First-principles data

At the r²SCAN level, BaTi5Al3 in P21/c shows a site magnetic moment (max.) of 0.52 μB, a spontaneous magnetization of 0.01 T and an unsigned degree of spin polarisation at E_F of 0.00 %.

At the r²SCAN+rVV10 level, cubic Au1 Ge1 P1 in P2_13 shows a magnetic moment of 0.00 Bohr magnetons per atom.

According to r²SCAN, the (114) facet of orthorhombic Co5AlSi2 (cobalt aluminum silicide) in Immm has a vacuum work function of 4.78 eV.

According to r²SCAN, the B2 TiCo(110) surface has a surface energy γ of 2.30 J/m².

According to r²SCAN, trigonal Y2HfH7 (yttrium hafnium hydride) in P-3m1 has a formation energy per atom of -0.65 eV/atom.

At the r²SCAN+rVV10 level, the orthorhombic C6 Mn1 S1(100) surface in Amm2 shows a surface energy γ of 0.16 J/m².

According to r²SCAN, orthorhombic intermetallic MoOs8Ir in Amm2 has a G of 256 GPa and a Young's modulus E of 635 GPa.

According to r²SCAN, Ba3RuP3 in P-1 has a crystal density of 4.84 g cm⁻³, a signed distance to the hull of all other phases (positive above) of 277 meV/atom, a cohesive energy of 4.15 eV/atom and an electronic DOS g(E_F) of 0.33 per eV per atom.

At the r²SCAN level, tetragonal W3Ge (tungsten germanide) in P4/nmm shows a formation energy per atom of 0.06 eV/atom.

At the DD-RSH-CAM with spin-orbit coupling level, ZnBeAlSi2BN6 in P1 shows a calculated DD-RSH-CAM minimum direct gap minus fundamental gap of 0.39 eV.

According to r²SCAN, tetragonal LaMn3AlN4 (lanthanum manganese aluminum nitride) in I4_1/a has a formation energy per atom of -0.97 eV/atom.

According to r²SCAN+rVV10, rhombohedral B2 O2 S1 in R-3c has a magnetic moment of 0.00 Bohr magnetons per atom.

When Fe2O3 (hematite, R-3c) is measured, the bulk modulus is 228 GPa (isothermal, pressure derivative assumed 4, XRD). According to r²SCAN+U, orthorhombic Fe2O3 (iron oxide) in Imma has a B_0 of 160 GPa.

At the vdW-DF3-opt2 level, monoclinic Sn4Se7 (tin selenide) in C2 shows an atomic volume of 27.2 Å3/atom.

At the r²SCAN level, tetragonal intermetallic Ti7MnAl24 in P4/mmm shows a calculated energy band gap of 0.00 eV.

At the r²SCAN level, P2SeS4 in I-4 shows a calculated minimum vertical gap between the valence and conduction bands of 2.37 eV.

According to HSE06, monoclinic Ga1 Hg1 I1 Se1 Te1 in Cm has a calculated energy band gap of 1.96 eV.

At the r²SCAN level, orthorhombic intermetallic Ti4CoIr in Pmn2_1 shows a calculated energy band gap of 0.00 eV.

At the r²SCAN+rVV10 level, monoclinic Ti2VMoTe5 (titanium vanadium molybdenum telluride) in C2/m shows a calculated energy band gap of 0.00 eV.

At the r²SCAN+U level, monoclinic C2 Cu1 Mn1 O6 in P2_1/c shows a B_0 of 108 GPa.

According to r²SCAN, tetragonal CaZrAs (calcium zirconium arsenide) in P4/nmm has a formation energy per atom of -1.07 eV/atom.

According to r²SCAN, Cu2Be2O5 in Pca21 has a formation energy per atom of -1.60 eV/atom.

According to r²SCAN+rVV10, tetragonal Ce2 Co3 N2 P2 in P4/nmm has a formation energy per atom of -1.15 eV/atom.

According to r²SCAN, tetragonal intermetallic MnFeCo in I4mm has a crystal density of 7.69 g cm⁻³, a signed distance to the hull of all other phases (positive above) of 128 meV/atom, a cohesive energy of 4.27 eV/atom and an electronic DOS g(E_F) of 0.62 per eV per atom.